Computed values

Within r²SCAN, SnGa$_6$In$_5$ in C2/m is found to have a field gradient Vzz (Sn) of 5.75 ×10²¹ V/m² and a field gradient's asymmetry (Sn) of 0.18. La4Ce3YN8 in R-3m was studied in r²SCAN, where its field gradient Vzz (Y) equals 2.07 ×10²¹ V/m² and its field gradient's asymmetry (Y) equals 0.00. Sc11Pd4Al9 in Cmmm was studied in r²SCAN, where its field gradient Vzz (Pd) equals 13.1 ×10²¹ V/m², its field gradient's asymmetry (Pd) equals 0.61, its quadrupole coupling size (Pd) equals 208 MHz and its highest NQR line (Pd) equals 58.8 MHz. Within r²SCAN, Ni$_2$YSb in P6$_3$/mmc is found to have a field gradient Vzz (Y) of -1.66 ×10²¹ V/m², a field gradient's asymmetry (Y) of 0.00, a field gradient Vzz (Ni) of -2.36 ×10²¹ V/m², a field gradient's asymmetry (Ni) of 0.00, a quadrupole coupling size (Ni) of 9.26 MHz and a highest NQR line (Ni) of 4.63 MHz. Mg2AgSn in P4/mmm was studied in r²SCAN, where its field gradient Vzz (Mg) equals -0.17 ×10²¹ V/m², its field gradient's asymmetry (Mg) equals 0.35, its quadrupole coupling size (Mg) equals 0.800 MHz, its highest NQR line (Mg) equals 0.235 MHz, its field gradient Vzz (Ag) equals 1.43 ×10²¹ V/m² and its field gradient's asymmetry (Ag) equals 0.00. HfCr$_2$ScS$_6$ in R3 was studied in r²SCAN, where its field gradient Vzz (Sc) equals -0.05 ×10²¹ V/m², its field gradient's asymmetry (Sc) equals 0.00, its quadrupole coupling size (Sc) equals 0.292 MHz, its highest NQR line (Sc) equals 0.062 MHz, its field gradient Vzz (Hf) equals -0.51 ×10²¹ V/m² and its field gradient's asymmetry (Hf) equals 0.00. Within r²SCAN, Mg7Zn3 in P63mc is found to have a field gradient Vzz (Zn) of -0.50 ×10²¹ V/m², a field gradient's asymmetry (Zn) of 0.60, a quadrupole coupling size (Zn) of 1.47 MHz and a highest NQR line (Zn) of 0.417 MHz. ReTlCl$_6$ in R$\bar{3}$ was studied in r²SCAN+rVV10, where its field gradient Vzz (Tl) equals -5.28 ×10²¹ V/m², its field gradient's asymmetry (Tl) equals 0.00, its field gradient Vzz (Re) equals -3.37 ×10²¹ V/m², its field gradient's asymmetry (Re) equals 0.00, its quadrupole coupling size (Re) equals 158 MHz and its highest NQR line (Re) equals 47.4 MHz. KPbMnCl6 in C2/c was studied in r²SCAN+U+rVV10, where its field gradient Vzz (Mn) equals -3.66 ×10²¹ V/m², its field gradient's asymmetry (Mn) equals 0.06, its quadrupole coupling size (Mn) equals 29.2 MHz and its highest NQR line (Mn) equals 8.75 MHz. KAgPO4 in Pna21 was studied in r²SCAN, where its field gradient Vzz (K) equals 1.95 ×10²¹ V/m², its field gradient's asymmetry (K) equals 0.56, its quadrupole coupling size (K) equals 2.84 MHz, its highest NQR line (K) equals 1.49 MHz, its field gradient Vzz (Ag) equals 6.58 ×10²¹ V/m² and its field gradient's asymmetry (Ag) equals 0.66. Pt$_5$GeAs in P4/mmm was studied in r²SCAN, where its field gradient Vzz (Ge) equals 1.33 ×10²¹ V/m², its field gradient's asymmetry (Ge) equals 0.00, its quadrupole coupling size (Ge) equals 6.32 MHz, its highest NQR line (Ge) equals 1.05 MHz, its field gradient Vzz (As) equals 1.91 ×10²¹ V/m² and its field gradient's asymmetry (As) equals 0.00. Within r²SCAN+U, perovskite CoHoO$_3$ is found to have a field gradient Vzz (Co) of -1.63 ×10²¹ V/m², a field gradient's asymmetry (Co) of 0.95, a quadrupole coupling size (Co) of 16.5 MHz and a highest NQR line (Co) of 3.20 MHz. Within r²SCAN, Ga$_4$Zr$_2$Y in I4/mmm is found to have a field gradient Vzz (Ga) of -7.08 ×10²¹ V/m², a field gradient's asymmetry (Ga) of 0.47, a quadrupole coupling size (Ga) of 29.3 MHz and a highest NQR line (Ga) of 15.2 MHz. ScFeGe in Pnma was studied in r²SCAN, where its field gradient Vzz (Ge) equals 2.07 ×10²¹ V/m², its field gradient's asymmetry (Ge) equals 0.74, its quadrupole coupling size (Ge) equals 9.79 MHz and its highest NQR line (Ge) equals 1.56 MHz. Within r²SCAN, ScCaAsO in Pmma is found to have a field gradient Vzz (Ca) of -4.57 ×10²¹ V/m², a field gradient's asymmetry (Ca) of 0.76, a quadrupole coupling size (Ca) of 4.51 MHz, a highest NQR line (Ca) of 0.908 MHz, a field gradient Vzz (Sc) of -9.62 ×10²¹ V/m² and a field gradient's asymmetry (Sc) of 0.12. BiZnMg$_3$ in P2$_1$/m was studied in r²SCAN, where its field gradient Vzz (Zn) equals 5.08 ×10²¹ V/m², its field gradient's asymmetry (Zn) equals 0.63, its quadrupole coupling size (Zn) equals 15.0 MHz, its highest NQR line (Zn) equals 4.22 MHz, its field gradient Vzz (Bi) equals 26.8 ×10²¹ V/m² and its field gradient's asymmetry (Bi) equals 0.65. Within r²SCAN, Al$_2$SrBa$_2$Si$_2$ in Immm is found to have a field gradient Vzz (Si) of -0.35 ×10²¹ V/m² and a field gradient's asymmetry (Si) of 0.46. Within r²SCAN, Al$_{10}$Fe$_2$Mg in Cmcm is found to have a field gradient Vzz (Mg) of -0.30 ×10²¹ V/m², a field gradient's asymmetry (Mg) of 0.86, a quadrupole coupling size (Mg) of 1.44 MHz, a highest NQR line (Mg) of 0.389 MHz, a field gradient Vzz (Fe) of -1.10 ×10²¹ V/m² and a field gradient's asymmetry (Fe) of 0.88. Within r²SCAN, CaLaGa3S7 in P21 is found to have a field gradient Vzz (Ca) of -2.39 ×10²¹ V/m², a field gradient's asymmetry (Ca) of 0.23, a quadrupole coupling size (Ca) of 2.36 MHz, a highest NQR line (Ca) of 0.502 MHz, a field gradient Vzz (La) of -9.88 ×10²¹ V/m² and a field gradient's asymmetry (La) of 0.87. Within r²SCAN, CeNa$_2$O$_3$ in C2/m is found to have a field gradient Vzz (Ce) of 12.9 ×10²¹ V/m² and a field gradient's asymmetry (Ce) of 0.12. C$_{13}$H$_8$CuN$_4$O$_6$ in P$\bar{1}$ was studied in r²SCAN+rVV10, where its field gradient Vzz (Cu) equals -13.1 ×10²¹ V/m², its field gradient's asymmetry (Cu) equals 0.23, its quadrupole coupling size (Cu) equals 69.6 MHz and its highest NQR line (Cu) equals 35.1 MHz. V$_4$MnSe$_8$ in F$\bar{4}$3m was studied in r²SCAN, where its field gradient Vzz (Mn) equals 0.00 ×10²¹ V/m², its field gradient Vzz (V) equals -0.21 ×10²¹ V/m², its field gradient's asymmetry (V) equals 0.00, its quadrupole coupling size (V) equals 0.265 MHz and its highest NQR line (V) equals 0.057 MHz. Ga$_3$AgCa$_3$ in C2/m was studied in r²SCAN, where its field gradient Vzz (Ag) equals 5.37 ×10²¹ V/m² and its field gradient's asymmetry (Ag) equals 0.14. SnTi$_5$ in P$\bar{6}$2m was studied in r²SCAN, where its field gradient Vzz (Sn) equals -2.26 ×10²¹ V/m² and its field gradient's asymmetry (Sn) equals 0.00.